Simulation summary

| crystal | space group | system | theory | result |
|---|---|---|---|---|
| B8Hg2Sc5 | #166 | (0001) surface plane | r2SCAN | E_vac − E_F 4.27 eV |
| AlC2ClNb2Sc2 | #166 | - | r2SCAN | cell volume per atom 16.0 Å³ per atom |
| C2GdKO6 | #148 | - | PBEsol, at the ground state's structure | Ce(III) 5d level depth below E_C (est.) 0.68 eV |
| PZT 40/60 (Pb5Zr2Ti3O15) | #25 | (100) surface plane | r2SCAN | γ_surf 0.85 J m-2 |
| B20Pb2Sc4Zr7 | #187 | - | r2SCAN | volumetric mass density 6.28 g/cc; E_compound − E_competing phases 30 meV per atom; crystal binding energy relative to isolated atoms 6.55 eV/atom; density of states at the Fermi energy 0.20 per eV per atom |
| Ga2GeSe4 | #4 | (001) surface plane | r2SCAN+rVV10 | VBM depth below vacuum 5.66 eV |
| In2Li2O16TeW3 | #3 | neutral oxygen monovacancy (V_O), O-rich | r2SCAN | E_form 2.22 eV |
| AgBa2In3 | #8 | - | r2SCAN | volumetric mass density 6.34 g/cc; E_compound − E_competing phases 32 meV per atom; crystal binding energy relative to isolated atoms 2.89 eV/atom; density of states at the Fermi energy 0.62 per eV per atom |